When the F-decorated V_O near the interface of HfO2/SiO2/Si(001), model 2 (at a depth of 0.0 Å in Si, measured from interface 1 between its upper (001) face and SiO2) is calculated with HSE (remark: one site in one model; not checked against measurements), the ΔE_pass (molecular F2 reference, E_F at Si midgap, negative if exothermic) is -3.52 eV and the E(products) − E(reactants) for passivation by HF yielding 1/2 H2, with ε_F at silicon midgap is -0.61 eV.
We ran HISS on an O vacancy with added F near the interface of Al2O3 on As-terminated In0.5Ga0.5As(001) (5.2 Å into the amorphous Al2O3 from interface 1, the upper As-terminated (001) face of In0.5Ga0.5As against Al2O3) (remark: one site in one model; a lower structure may be missing; not checked against measurements) and found that its ΔE(passivation) with F2 molecules as the source or sink of atoms, for ε_F at midgap in In0.5Ga0.5As (negative values exothermic) is -5.60 eV and its reaction energy of passivation by HF with 1/2 H2 released (negative if exothermic), E_F at mid-gap of In0.5Ga0.5As is -2.56 eV.
We ran HISS on oxygen vacancy with incorporated fluorine near the interface between amorphous SiO2 and the amorphous InGaZnO4 beneath it (0.1 Å from interface 2 on the amorphous SiO2 side) (remark: one site in one model; a nearby site is lower; a lower state of another sort isn't counted; not checked against measurements) and found that its reaction energy for defect passivation using F2 molecules as source or sink of atoms, Fermi level at the middle of the amorphous InGaZnO4 band gap (exothermic negative) is -4.98 eV and its DFT reaction energy of HF passivation with 1/2 H2 by-product, E_F at mid-gap in amorphous InGaZnO4 (negative values exothermic) is -1.94 eV.
When the oxygen vacancy with an added fluorine atom near the interface of Al2SiO5 deposited on GaN(0001) (a-Al2SiO5/GaN(000-1) N-face, interface 2, 1.1 Å into the a-Al2SiO5) is calculated with r²SCAN (remark: one site in one model; a lower structure may be missing; not checked against measurements), the ΔE(passivation) with F2 molecules as the source or sink of atoms, for ε_F at midgap in GaN (negative values exothermic) is -4.77 eV and the reaction energy of passivation by HF with 1/2 H2 released (negative if exothermic), E_F at mid-gap of GaN is -1.95 eV.
When a regular Sn-Al bond with added 2 F near the interface of amorphous Al2O3 on SnO(001) (d_int = 0.7 Å (in SnO, from interface #1)) is calculated with HSE06+D3(BJ) (remark: one site in one model; not checked against measurements), the ΔE(passivation) with F2 molecules as the source or sink of atoms, for ε_F at midgap in SnO (negative values exothermic) is -7.19 eV and the passivation reaction energy (negative if exothermic) from 2 HF, releasing H2 (Fermi level at mid-gap of SnO) is -1.38 eV.
We ran r²SCAN on a Si dangling bond (backed by one Ge, one O and one Si) with added F near the interface of SiO2 on Si0.5Ge0.5(001) strained to Si (d_int = 0.7 Å (in Si0.5Ge0.5, from interface #2)) (remark: one site in one model; the site was built around H, so may be tight; a lower structure may be missing; not checked against measurements) and found that its ΔE(passivation) with F2 molecules as the source or sink of atoms, for ε_F at midgap in Si0.5Ge0.5 (negative values exothermic) is -4.95 eV and its reaction energy of passivation by HF with 1/2 H2 released (negative if exothermic), E_F at mid-gap of Si0.5Ge0.5 is -2.13 eV.
When V_As+F near the interface of Al2O3 and As-terminated GaAs(001) (0.7 Å into the GaAs from its upper (001) interface with Al2O3, arsenic-terminated (interface 1)) is calculated with HISS (remark: one site in one model; includes a wider rearrangement of the stack; the defect moves or rebonds away from this site; its depth differs with its charge; not checked against measurements), the ΔE(passivation) with F2 molecules as the source or sink of atoms, for ε_F at midgap in GaAs (negative values exothermic) is -5.80 eV and the reaction energy of passivation by HF with 1/2 H2 released (negative if exothermic), E_F at mid-gap of GaAs is -2.76 eV.
When near-interfacial V_O defect containing 2 added F atoms, a-HfO2 on a-SiO2 (1.5 Å from interface 1 on the amorphous SiO2 side) is calculated with HISS (remark: one site in one model; not checked against measurements), the reaction energy for defect passivation using F2 molecules as source or sink of atoms, Fermi level at the middle of the amorphous HfO2 band gap (exothermic negative) is -8.41 eV and the passivation reaction energy using 2 HF as the source and giving off H2 (negative for exothermic), with E_F at mid-gap of amorphous HfO2 is -2.33 eV.